First-principles data

With r²SCAN, we obtain for In at the Σ19 (116)[1-10] STGB in bcc Mo (one solute per 0.61 nm² of GB, occupying the most loosely packed Mo site) (remark: this method missed its lab check) an energy of the segregated solute minus that of the solute on a substitutional site in bulk Mo of -1.33 eV.